Simulation summary

Within r²SCAN+rVV10, aluminum(111)/aluminum niobate (20-1), fit 4 (remark: this method failed a lab check: work of separation) is found to have a work of separation of 0.602 J/m². Within r²SCAN+rVV10, I-42m Zr3GeO8(001) on P-3m1 SrZn2As2(0001) is found to have a work of separation of 0.911 J/m² and a shortest distance across of 2.02 Å. Within r²SCAN+rVV10, tetrairon nitride (100)/Hf2Te(001) is found to have a work of separation of 2.32 J/m², a shortest distance across of 2.50 Å and a contact potential of 0.865 eV. Within r²SCAN+rVV10, Ti9Se2(010)/barium hydride chloride (001) (remark: this method failed a lab check: work of separation) is found to have a work of separation of 0.571 J/m². Fm-3m BaTe(100) on I41/a SrWO4(001) was studied in r²SCAN+rVV10, where its work of separation equals 0.409 J/m², its shortest distance across equals 2.84 Å and its interface dipole equals 0.137 eV. Within r²SCAN+rVV10, scandium monogermanide (111)/ScPtSb(110) (remark: this method failed a lab check: work of separation) is found to have a work of separation of 1.80 J/m². YNiSb(110)/gallium arsenide (110) was studied in r²SCAN+rVV10, where its work of separation equals 1.35 J/m², its shortest distance across equals 2.39 Å and its interface dipole equals -0.988 eV. Within r²SCAN+rVV10, NdPdBi(110)/silicon(111), fit 2 is found to have a work of separation of 2.24 J/m², a shortest distance across of 2.40 Å and an interface dipole of -1.09 eV.